DFT results

BaIr2 in P4_332
functional: HSE
remark: doubtful: it includes the strain energy of another functional's geometry
formation energy: -0.25 eV per atom

AuCu2Zn in I-4m2
functional: HSE
remark: doubtful: it includes the strain energy of another functional's geometry
formation energy: -0.15 eV per atom

HfZrW2Ag2 in Imma
functional: r²SCAN
formation energy: -0.01 eV per atom

Cu2CdSiSe4 in Aem2
functional: DFT-LDA
remark: doubtful: it includes the strain energy of another functional's geometry
formation energy: -0.26 eV per atom

CaFAt in P4/nmm
functional: rVV10
formation energy: -2.85 eV per atom

Ga6NSbP2As2 in Pm
functional: PET-OMAD-S (machine-learned potential)
formation energy: -0.20 eV per atom

Hf2VGe2 in P4/mbm
functional: DFT-LDA
remark: doubtful: it includes the strain energy of another functional's geometry
formation energy: -0.64 eV per atom

Ba2InO4 in I4/mmm
functional: DFT-LDA
formation energy: -2.48 eV per atom

Sc4Pd2AuIn in R-3m
functional: HSE
remark: doubtful: it includes the strain energy of another functional's geometry
formation energy: -0.86 eV per atom

Ca4MgTe5 in R-3m
functional: r²SCAN
formation energy: -1.72 eV per atom

Ni4ZnAl in C2/m
functional: GGA-PBEsol
formation energy: -0.30 eV per atom

HfTiMoCo in F-43m
functional: rev-vdW-DF2
remark: doubtful: it includes the strain energy of another functional's geometry
formation energy: -0.23 eV per atom

Y6PdPtAg4 in I4/mmm
functional: DFT-LDA
remark: doubtful: it includes the strain energy of another functional's geometry
formation energy: -0.57 eV per atom

BiSe2 in C2/m
functional: rev-vdW-DF2
formation energy: -0.30 eV per atom

LaAu2Zn2 in I4/mmm
functional: WC
remark: doubtful: it includes the strain energy of another functional's geometry
formation energy: -0.49 eV per atom

W2PdPt5 in C222
functional: HSE
remark: doubtful: it includes the strain energy of another functional's geometry
formation energy: -0.27 eV per atom